Simulation summary

formula & space group & functional & volume [Å³/atom] \\
\hline
SnMoS4 & Amm2 & optB88-vdW & 21.8 \\